DFT results

formula & system & theory & remark & transition level above valence band of bixbyite In2O3 (+4/+2) [eV] \\
\hline
vacant O site with 2 hydrogen atoms introduced, located close to where amorphous Al$_{2}$O$_{3}$ meets the (001) face of bixbyite In$_{2}$O$_{3}$ & in bixbyite In$_{2}$O$_{3}$, 0.0 Å from interface 1 & r2SCAN & one site in one model; the passivant doesn't stay bonded at the defect; a nearby site is lower; a lower state of another sort isn't counted; its depth differs with its charge; the same calculation in HSE06 missed its lab check & 0.57 \\